Simulation summary

DFT (r2SCAN) gives PbHgMg4Se4Te2 (space group Cm) (-3% biaxial strain parallel to (010)) a hole mass (harmonic mean over directions) of 1.224 m_e, an energy relative to the unstrained cell of 6.785 meV/atom and a mean in-plane stress, positive in tension of -1.092 GPa.
AM05 gives KSrAs (space group P4/nmm) (on the lattice of KSrSb) a hole mass (harmonic mean over directions) of 1.131 m_e.
GLLB-SC gives AsS3F (space group Pc) a hole mass (harmonic mean over directions) of 0.923 m_e.
DFT (LDA) gives Rb3AsS4 (rubidium tetrathioarsenate) (space group I-43m) a hole mass (harmonic mean over directions) of 1.624 m_e.